{"formula": "monoclinic InVO4", "sg": "C2/m", "xc": "QSGW with the vertex", "bandgap Eg (QSGW + vertex) [eV]": 6.04, "smallest direct gap in vertex-corrected quasiparticle self-consistent GW [eV]": 6.11}